[DFT-PBEsol] Al2Ga2P2AsSb in Cm, -1.5% biaxial strain in the (100) plane: reciprocal of the direction-averaged inverse hole effective mass = 0.195 m₀, E_strain = 5.363 meV per atom, average in-plane stress (tensile positive) = -2.482 GPa
[PBE+D3(BJ)] orthorhombic HfF2Br2 in No. 65 (remark: doubtful): reciprocal of the direction-averaged inverse hole effective mass = 1.317 m₀
[DFT-PBE] rhombohedral YAlO3 in No. 167: reciprocal of the direction-averaged inverse hole effective mass = 0.965 m₀
[DFT-PBE] LaScNb2O8 in C2, on the lattice of LaYNb2O8 (remark: doubtful): reciprocal of the direction-averaged inverse hole effective mass = 1.786 m₀
[DFT (LDA)] monoclinic Pb4Cd4S7Se in No. 8: reciprocal of the direction-averaged inverse hole effective mass = 0.470 m₀
[DFT-r2SCAN] monoclinic Ga5PAs4 in No. 8: reciprocal of the direction-averaged inverse hole effective mass = 0.143 m₀
[revPBE] SrCaZr2O6 in Imm2 (remark: doubtful): reciprocal of the direction-averaged inverse hole effective mass = 0.865 m₀
[DFT-r2SCAN] tetragonal Rb2FBr in No. 127, -1% uniaxial strain parallel to [100] (remark: doubtful): reciprocal of the direction-averaged inverse hole effective mass = 1.084 m₀